Calculated properties

an isolated Sb atom adsorbed at the B-type ledge of Au(111) (triangular microfacet geometry) was studied in r2SCAN+rVV10, where its d(Au)_min at the bottom of the step equals 2.74 Å, its Bader charge at the foot of the step equals 0.54 e and its absolute Hirshfeld spin moment at the foot of the step equals 0.00 Bohr magnetons.
An O atom (bonded to 3 Ga; 2.86 Å from the defect) at an O vacancy holding two H (charge 0; as two H on metals; the missing O was bonded to 3 Ga; nearest metals Ga at 1.8 Å, Ga at 2.1 Å, Ga at 2.2 Å, Ga at 3.1 Å and Zn at 3.4 Å) in amorphous oxide of Ga and Zn in the atomic ratio 5:1 was studied in DFT (r2SCAN) (remark: such values missed their lab check; a learned potential made the glass), where its NQCC C_Q for ¹⁷O equals 5.19 MHz and its EFG tensor asymmetry equals 0.59.
Ge(100)-(2×1) with each dimer capped by two Cl, one per atom, plus 6.3 adsorbed O per nm² (periodic surface cell, 1.28 nm² in area) was studied in RPBE//r2SCAN+rVV10 (remark: a rebuilt layer, which a real surface needn't reach; r2SCAN+rVV10 missed its lab check on level shifts), where its vacuum-level shift ΔE_vac from the unmodified surface, with the slab-interior potential as reference equals -0.03 eV.
Within HSE06 on r2SCAN geometries, a Ga atom (bonded to 4 O; 3.98 Å from the defect) at interstitial H (charge -1; as H on metal; nearest metals Zn at 1.6 Å, Ga at 1.8 Å, Ga at 2.9 Å, Zn at 3.1 Å and Zn at 3.2 Å) in amorphous oxide of Ga and Zn in the atomic ratio 2:1 (remark: such values missed their lab check; a learned potential made the glass; usually not the lowest form at this charge) is found to have a ⁷¹Ga quadrupole coupling constant (C_Q) of -16.8 MHz.
Within HSE06 on r2SCAN+rVV10 geometries, ZnO:S (wurtzite, 8.33% of anion sites substituted) (supercell of Zn₄₈O₄₄S₄, σij = 0 for all components) (remark: this method missed its lab check) is found to have a calculated VBM–CBM gap (counting any defect levels) of 2.51 eV.
the reaction Al(CH₃)₃* → Al(CH₃)₂* + CH₃* on Al/Rh-terminated RhAl(110) precovered with 11.9 F per nm² (slab area 1.01 × 10⁻¹⁴ cm² per cell) was studied in harmonic transition-state theory on rev-vdW-DF2 (remark: this method missed its lab check on clean surfaces' barriers; the surface itself rearranges; the layer rearranges into a lower form than its reference; an adsorbed state may be short-lived; it may split as it lands; the layer has a lower arrangement that the search missed; the saddle has no imaginary mode on a rigid slab; counts from the reactant's rearranged layer; may include a further rebuilding of the surface; may be too fast, as any rise to the separated fragments isn't counted), where its log10 of the forward rate coefficient in s⁻¹ at 200 °C equals 11.9, its log10 of the forward rate coefficient in s⁻¹ at 300 °C equals 12.0 and its log10 of the forward rate coefficient in s⁻¹ at 400 °C equals 12.0.
Within r2SCAN+rVV10, a gain peak (mostly the C-O stretch of O bonded to C and Ru) in the infrared difference spectrum (after less before, reacting groups only, field normal to the surface, 20 cm-1 line width) of the step CoCp(CO)2 → Co(C5H5)(CO)* + CO* on clean Ru(0001) (computational cell 1.0 nm² in area) (remark: not checked against measurements; the product may have lower forms) is found to have a height-matched single-line IR intensity gained per simulation cell of 14 km/mol.
Within RPBE//rev-vdW-DF2, Si₂Cl₆* → 2 SiCl₃* at the Si-terminated tetragonal MoSi₂(112) surface covered beforehand by 4.8 I per square nanometre (slab area 1.24 × 10⁻¹⁴ cm² per cell) (remark: the barrier may be too high, as the path starts above the reactants' lowest state; the surface itself rearranges; the layer rearranges into a higher form than its reference, and a lower one may exist) is found to have an ETS relative to the gas-phase reactant of 5.52 eV.
A Zn atom (bonded to 4 O; 3.30 Å from the defect) at an O vacancy holding two H (charge +2; as one H on metal and a hydroxyl; the missing O was bonded to 1 In and 3 Zn; nearest metals Zn at 1.7 Å, In at 1.9 Å, Zn at 2.2 Å, Zn at 2.7 Å and In at 3.3 Å) in amorphous oxide of In and Zn in the atomic ratio 1:2 was studied in LAK on r2SCAN geometries (remark: such values missed their lab check; a learned potential made the glass), where its ⁶⁷Zn quadrupole coupling constant (C_Q) equals 26.1 MHz.
Within r2SCAN+rVV10//rev-vdW-DF2, the reaction Rh(acac)(cod)* → Rh(cyclo[CH2CH2CHCHCH2CHCHCH])(acac)* + H* on Rh(211) precovered with 7.9 O per nm² (1.78 nm² cell, acac: acetylacetonate, cod: 1,5-cyclooctadiene) (remark: the same calculation in rev-vdW-DF2 missed its lab check on clean surfaces' barriers; the barrier may be too high, as the path starts above the reactants' lowest state; the surface itself rearranges; any barrier to entering the layer is left out; the slab's lower magnetic state isn't used) is found to have an ETS relative to the gas-phase reactant of -0.90 eV.
A Zr atom (bonded to 4 Cl, and to O of the surface) of intact adsorbed ZrCl4 on β-Si₃N₄(0001) (6.0 OH/nm², 6.0 NH/nm²) (at a coverage of 0.67/nm²) was studied in PBEsol ΔSCF on r2SCAN+rVV10 geometries (remark: its lab check passed, but had no case like this; the surface is metastable, as it has a lower form; its calibration, in a metal, may not carry over; a bond of the surface opens; less sure for a transition metal in a compound), where its Zr 3d5/2 BE (vs. E_vac of the adsorbate-free surface, one-point calibration to experiment) equals 187.65 eV.
Within HSE06 on r2SCAN geometries, an O atom (bonded to 3 Ga; 2.50 Å from the defect) at an O vacancy with one H 2.4 Å away (charge -1; as H on metal; the missing O was bonded to 4 Ga; the metals nearest to the vacant site are Ga at 1.2 Å, Ga at 1.5 Å, Ga at 3.2 Å, Ga at 3.4 Å and Ga at 3.4 Å) in amorphous Ga2O3 (remark: such values missed their lab check; a learned potential made the glass; metals trap two of the electrons) is found to have a NQCC C_Q for ¹⁷O of 6.03 MHz.
Within rev-vdW-DF2, the reaction TiF4* → TiF3* + F* on Al-terminated γ-TiAl(110) precovered with 8.8 H per nm² (slab area 1.37 × 10⁻¹⁴ cm² per cell) (remark: this method missed its lab check on clean surfaces' barriers) is found to have an intrinsic activation energy of the surface step, from the adsorbed reactant of 1.17 eV, an ETS relative to the gas-phase reactant of -1.34 eV and a transition-state energy relative to that on the clean surface, both referenced to the gas phase of 0.10 eV.
Pd substituting for Ti (PdTi) in rutile TiO₂ in P4₂/mnm, no. 136 (M_tot = 2 μ_B at q = +2, M_tot = 1 μ_B at q = +1) was studied in hybrid DFT (HSE06) (remark: the same atoms are lower as another defect; depends on the cell's size), where its mass-weighted lattice relaxation ΔQ between the +2 and +1 charge states equals 4.04 amu^½ Å and its max. atomic displacement, +2/+1 equals 0.20 Å.
An Au-vacancy complex (AuNi–VNi) in cubic Ni in Fm-3m, no. 225 (at the energy minimum of the migration path) was studied in RPBE (remark: this method missed its lab check), where its relaxation volume ΔV_rel equals 3.6 Å³.
Within DFT (r2SCAN), vanadium substituting for Mg in rutile MgF₂ in P4₂/mnm, no. 136 is found to have a Q_Bader(V), q = +2 of 2.45 e, a Q_Bader(V), q = +1 of 2.13 e and a Q_Bader(V), q = 0 of 1.61 e.
Vacancy-assisted Zn migration in cubic AlIr in Pm-3m, no. 221 (replacing aluminum, with an aluminum-site vacancy as its partner) was studied in optB86b-vdW on r2SCAN geometries (remark: not checked against measurements), where its solute–vacancy binding energy (positive = attractive) equals -0.10 eV.
Within hybrid DFT (HSE06), Be substituting for In (BeIn) in zinc-blende InSb (remark: this method missed its lab check) is found to have a q_max (stable charge states) of 0.00 e and a lowest charge state that is stable of -1 e.
Within transition-state theory with Eckart tunneling on PBE0-D3(BJ)//ωB97X-D3(BJ), gas-phase protolytic ligand exchange between InCl₃ and CH₃C(O)OH forming In(CH₃C(O)O)Cl₂ and HCl (remark: the same calculation in ωB97M-V missed its lab check on rates; overstated, as the saddle lies below the reactants) is found to have a log10 of the high-pressure-limit rate constant (cm³ molecule⁻¹ s⁻¹) at 100 °C of -13.7, a log10 of the high-pressure-limit rate constant (cm³ molecule⁻¹ s⁻¹) at 200 °C of -13.9, a log10 of the high-pressure-limit rate constant (cm³ molecule⁻¹ s⁻¹) at 300 °C of -13.9 and a log10 of the high-pressure-limit rate constant (cm³ molecule⁻¹ s⁻¹) at 400 °C of -13.9.
The band of the O-H stretch of hydrogen-bonded OH bonded to Si (one mode per cell) at the reacting site before the step O-HfCl3* + H2Se → O-HfCl2(SeH)* + HCl (earlier: HfCl4 binds at O-H and loses Cl as HCl) on hydroxylated (101) face of α-cristobalite SiO₂ with 4.9 OH nm⁻² present as single silanols (computational cell 1.6 nm² in area) was studied in DFT (PBEsol) (remark: not checked against measurements; rough, from few k-points), where its infrared band strength per cell, summed over the two in-plane axes equals 770 km/mol.
A B-vacancy complex (BC–VC) in cubic C in Fd-3m, no. 227 (M_tot = 1 μ_B at q = -2, M_tot = 0 μ_B at q = -3) was studied in DFT (r2SCAN) (remark: the pair isn't bound at some charges; an unsure charge correction; one charge would lose its carrier to a band; the carrier changes its orbital on the way; from an extrapolated curve; such barriers missed their lab check, and real ones can be far lower), where its classical electron capture barrier at charge -2 from the configuration coordinate diagram equals 0.23 eV.
Within DFT (r2SCAN), a Zn atom (bonded to 4 O at 1.97 to 1.98 Å) in amorphous Ga-Zn oxide (Ga:Zn = 1:1) (defect-free, quenched sample 5) (remark: such values missed their lab check; a learned potential made the glass) is found to have a ⁶⁷Zn quadrupole coupling constant (C_Q) of 6.6 MHz and an EFG tensor asymmetry of 0.55.
Os substituting for Sn (OsSn) in cassiterite (SnO₂) (charge +3, spin 1/2, about D2h symmetry, nucleus: Sn with 6 O at 2.03 to 2.18 Å, 3.24 Å from the atom with the most spin, mean of 2 alike) was studied in hybrid DFT (HSE06) (remark: the isotropic part lacks core polarization), where its smallest-magnitude principal value of the ¹¹⁹Sn hyperfine tensor equals -451 MHz, its intermediate-magnitude principal component of the tin-119 hyperfine interaction equals -454 MHz and its largest-magnitude principal value of the ¹¹⁹Sn hyperfine tensor equals -531 MHz.
the dissociation of aqueous [TiO(H₃SiO₄)₂(H₂O)₃] into H⁺ and [Ti(H₃SiO₄)₂(OH)₃(H₂O)]⁻ (ligand, in any protonation state: silicate) was studied in PBE0-D3(BJ)/SMD//B3LYP-D4 with no outer waters and a literature proton hydration energy (remark: the same calculation in ωB97M-V/SMD missed its lab check; the method's mean absolute error on like measurements is 4.1 log units), where its dissociation constant (pKa, 25 °C) equals 6.3.